DFT results

formula, functional, frequency of the highest optical mode at Γ with LO–TO splitting [cm^-1]
gadolinium orthoferrite (GdFeO3), revPBE+D3, 564